Simulation summary

Within r²SCAN+rVV10 shifted to the HSE06 gap, C11H12N2O3S (space group P-1) is found to have an optical absorption edge at 1 μm⁻¹ (direct transitions only) of 3.99 eV, a computed E_onset − E_g of 0.03 eV, an optical absorption edge at 10 μm⁻¹ (direct transitions only) of 4.33 eV, an α_dir(589 nm) of 0.00 per μm and a limiting efficiency of a 0.5-micrometre-thick solar cell based on the direct absorption spectrum of 0.0 %.
C10H12I2N2 (space group P-1) was studied in r²SCAN+rVV10 shifted to the HSE06 gap, where its optical absorption edge at 1 μm⁻¹ (direct transitions only) equals 3.40 eV, its computed E_onset − E_g equals 0.11 eV, its optical absorption edge at 10 μm⁻¹ (direct transitions only) equals 3.87 eV, its α_dir(589 nm) equals 0.00 per μm and its limiting efficiency of a 0.5-micrometre-thick solar cell based on the direct absorption spectrum equals 1.6 %.
Within r²SCAN shifted to the HSE06 gap, PmP3O9 (space group Cc) (remark: 4f levels left out) is found to have an optical absorption edge at 1 μm⁻¹ (direct transitions only) of 8.18 eV, a computed E_onset − E_g of 0.66 eV, an optical absorption edge at 10 μm⁻¹ (direct transitions only) of 8.32 eV, an α_dir(589 nm) of 0.00 per μm and a limiting efficiency of a 0.5-micrometre-thick solar cell based on the direct absorption spectrum of 0.0 %.
C12H14Br2I4N2Pb (space group P2_1/c) was studied in r²SCAN+rVV10 shifted to the HSE06 gap, where its optical absorption edge at 1 μm⁻¹ (direct transitions only) equals 2.84 eV, its computed E_onset − E_g equals 0.01 eV, its optical absorption edge at 10 μm⁻¹ (direct transitions only) equals 3.60 eV, its α_dir(589 nm) equals 0.00 per μm and its limiting efficiency of a 0.5-micrometre-thick solar cell based on the direct absorption spectrum equals 5.9 %.
Within r²SCAN shifted to the HSE06 gap, CsRbHfO3 (space group C2/c) is found to have an optical absorption edge at 1 μm⁻¹ (direct transitions only) of 5.38 eV, a computed E_onset − E_g of 0.53 eV, an optical absorption edge at 10 μm⁻¹ (direct transitions only) of 6.38 eV, an α_dir(589 nm) of 0.00 per μm and a limiting efficiency of a 0.5-micrometre-thick solar cell based on the direct absorption spectrum of 0.0 %.
Within r²SCAN shifted to the HSE06 gap, KHTeOF4 (space group P21) is found to have an optical absorption edge at 1 μm⁻¹ (direct transitions only) of 6.98 eV, a computed E_onset − E_g of 0.21 eV, an optical absorption edge at 10 μm⁻¹ (direct transitions only) of 7.03 eV, an α_dir(589 nm) of 0.00 per μm and a limiting efficiency of a 0.5-micrometre-thick solar cell based on the direct absorption spectrum of 0.0 %.
Within r²SCAN+rVV10 shifted to the HSE06 gap, Na3Fe(NH3)(CN)5·7H2O (space group P-1) is found to have an optical absorption edge at 1 μm⁻¹ (direct transitions only) of 5.57 eV, a computed E_onset − E_g of 0.06 eV, an optical absorption edge at 10 μm⁻¹ (direct transitions only) of 5.78 eV, an α_dir(589 nm) of 0.00 per μm and a limiting efficiency of a 0.5-micrometre-thick solar cell based on the direct absorption spectrum of 0.0 %.
Within r²SCAN shifted to the HSE06 gap, boron subarsenide (B6As) is found to have an optical absorption edge at 1 μm⁻¹ (direct transitions only) of 4.36 eV, a computed E_onset − E_g of 0.96 eV, an optical absorption edge at 10 μm⁻¹ (direct transitions only) of 4.82 eV, an α_dir(589 nm) of 0.00 per μm and a limiting efficiency of a 0.5-micrometre-thick solar cell based on the direct absorption spectrum of 0.1 %.
CrO(PO4) (space group Pnma) was studied in r²SCAN+U shifted to the HSE06 gap, where its optical absorption edge at 1 μm⁻¹ (direct transitions only) equals 3.54 eV, its computed E_onset − E_g equals 0.33 eV, its optical absorption edge at 10 μm⁻¹ (direct transitions only) equals 3.99 eV, its α_dir(589 nm) equals 0.00 per μm and its limiting efficiency of a 0.5-micrometre-thick solar cell based on the direct absorption spectrum equals 1.2 %.
Within r²SCAN shifted to the HSE06 gap, CaLa2PdO6 (space group P2_1/c) is found to have an optical absorption edge at 1 μm⁻¹ (direct transitions only) of 3.74 eV, a computed E_onset − E_g of 0.11 eV, an optical absorption edge at 10 μm⁻¹ (direct transitions only) of 4.00 eV, an α_dir(589 nm) of 0.00 per μm and a limiting efficiency of a 0.5-micrometre-thick solar cell based on the direct absorption spectrum of 0.5 %.
Within r²SCAN+rVV10 shifted to the HSE06 gap, C10H8MnO6 (space group C2/c) is found to have an optical absorption edge at 1 μm⁻¹ (direct transitions only) of 3.36 eV, a computed E_onset − E_g of 0.02 eV, an optical absorption edge at 10 μm⁻¹ (direct transitions only) of 3.38 eV, an α_dir(589 nm) of 0.00 per μm and a limiting efficiency of a 0.5-micrometre-thick solar cell based on the direct absorption spectrum of 1.8 %.
Cs8In2O7 (space group P2_1/c) was studied in r²SCAN+rVV10 shifted to the HSE06 gap, where its optical absorption edge at 1 μm⁻¹ (direct transitions only) equals 3.65 eV, its computed E_onset − E_g equals 0.26 eV, its optical absorption edge at 10 μm⁻¹ (direct transitions only) equals 4.39 eV, its α_dir(589 nm) equals 0.00 per μm and its limiting efficiency of a 0.5-micrometre-thick solar cell based on the direct absorption spectrum equals 0.7 %.
Ba2SiSe2S2 (space group P2_1/m) was studied in r²SCAN+rVV10 shifted to the HSE06 gap, where its optical absorption edge at 1 μm⁻¹ (direct transitions only) equals 3.53 eV, its computed E_onset − E_g equals 0.13 eV, its optical absorption edge at 10 μm⁻¹ (direct transitions only) equals 4.26 eV, its α_dir(589 nm) equals 0.00 per μm and its limiting efficiency of a 0.5-micrometre-thick solar cell based on the direct absorption spectrum equals 1.2 %.
Ac2Mn2O3Se2 (space group I4/mmm) was studied in r²SCAN shifted to the HSE06 gap, where its optical absorption edge at 1 μm⁻¹ (direct transitions only) equals 3.36 eV, its computed E_onset − E_g equals 0.68 eV, its optical absorption edge at 10 μm⁻¹ (direct transitions only) equals 3.61 eV, its α_dir(589 nm) equals 0.00 per μm and its limiting efficiency of a 0.5-micrometre-thick solar cell based on the direct absorption spectrum equals 1.5 %.
LiAlTeSe (space group Cc) was studied in r²SCAN+rVV10 shifted to the HSE06 gap, where its optical absorption edge at 1 μm⁻¹ (direct transitions only) equals 3.81 eV, its computed E_onset − E_g equals 0.51 eV, its optical absorption edge at 10 μm⁻¹ (direct transitions only) equals 4.05 eV, its α_dir(589 nm) equals 0.00 per μm and its limiting efficiency of a 0.5-micrometre-thick solar cell based on the direct absorption spectrum equals 0.3 %.
Pb3UO6 (space group Pnma) was studied in r²SCAN shifted to the HSE06 gap, where its optical absorption edge at 1 μm⁻¹ (direct transitions only) equals 3.27 eV, its computed E_onset − E_g equals 0.43 eV, its optical absorption edge at 10 μm⁻¹ (direct transitions only) equals 3.99 eV, its α_dir(589 nm) equals 0.00 per μm and its limiting efficiency of a 0.5-micrometre-thick solar cell based on the direct absorption spectrum equals 2.7 %.
Within r²SCAN shifted to the HSE06 gap, FrAl5S8 (space group C2/m) is found to have an optical absorption edge at 1 μm⁻¹ (direct transitions only) of 3.57 eV, a computed E_onset − E_g of 0.67 eV, an optical absorption edge at 10 μm⁻¹ (direct transitions only) of 4.05 eV, an α_dir(589 nm) of 0.00 per μm and a limiting efficiency of a 0.5-micrometre-thick solar cell based on the direct absorption spectrum of 1.0 %.
K2InGaF6 (space group R-3) was studied in r²SCAN shifted to the HSE06 gap, where its optical absorption edge at 1 μm⁻¹ (direct transitions only) equals 4.78 eV, its computed E_onset − E_g equals 0.25 eV, its optical absorption edge at 10 μm⁻¹ (direct transitions only) equals 4.89 eV, its α_dir(589 nm) equals 0.00 per μm and its limiting efficiency of a 0.5-micrometre-thick solar cell based on the direct absorption spectrum equals 0.0 %.
Within r²SCAN shifted to the HSE06 gap + SOC, BiBr2Cl (space group C2/m) is found to have an optical absorption edge at 1 μm⁻¹ (direct transitions only) of 2.79 eV, a computed E_onset − E_g of 0.09 eV, an optical absorption edge at 10 μm⁻¹ (direct transitions only) of 3.05 eV, an α_dir(589 nm) of 0.00 per μm and a limiting efficiency of a 0.5-micrometre-thick solar cell based on the direct absorption spectrum of 6.8 %.
Within r²SCAN shifted to the HSE06 gap, Bi2TiO5 (space group Pnma) is found to have an optical absorption edge at 1 μm⁻¹ (direct transitions only) of 4.10 eV, a computed E_onset − E_g of 0.35 eV, an optical absorption edge at 10 μm⁻¹ (direct transitions only) of 4.21 eV, an α_dir(589 nm) of 0.00 per μm and a limiting efficiency of a 0.5-micrometre-thick solar cell based on the direct absorption spectrum of 0.0 %.
C10H15Cl2N3Zn (space group P-1) was studied in r²SCAN+rVV10 shifted to the HSE06 gap, where its optical absorption edge at 1 μm⁻¹ (direct transitions only) equals 3.81 eV, its computed E_onset − E_g equals 0.11 eV, its optical absorption edge at 10 μm⁻¹ (direct transitions only) equals 4.35 eV, its α_dir(589 nm) equals 0.00 per μm and its limiting efficiency of a 0.5-micrometre-thick solar cell based on the direct absorption spectrum equals 0.3 %.
CsZnH3 (space group P2_1/c) was studied in r²SCAN shifted to the HSE06 gap, where its optical absorption edge at 1 μm⁻¹ (direct transitions only) equals 4.94 eV, its computed E_onset − E_g equals 0.29 eV, its optical absorption edge at 10 μm⁻¹ (direct transitions only) equals 5.22 eV, its α_dir(589 nm) equals 0.00 per μm and its limiting efficiency of a 0.5-micrometre-thick solar cell based on the direct absorption spectrum equals 0.0 %.
Within r²SCAN shifted to the HSE06 gap, SrPaO2N (space group I4/mcm) is found to have an optical absorption edge at 1 μm⁻¹ (direct transitions only) of 4.42 eV, a computed E_onset − E_g of 0.93 eV, an optical absorption edge at 10 μm⁻¹ (direct transitions only) of 5.36 eV, an α_dir(589 nm) of 0.00 per μm and a limiting efficiency of a 0.5-micrometre-thick solar cell based on the direct absorption spectrum of 0.0 %.
Within r²SCAN shifted to the HSE06 gap, Sr2Cu(BO3)2 (space group C2/m) is found to have an optical absorption edge at 1 μm⁻¹ (direct transitions only) of 4.10 eV, a computed E_onset − E_g of 0.08 eV, an optical absorption edge at 10 μm⁻¹ (direct transitions only) of 4.10 eV, an α_dir(589 nm) of 0.00 per μm and a limiting efficiency of a 0.5-micrometre-thick solar cell based on the direct absorption spectrum of 0.0 %.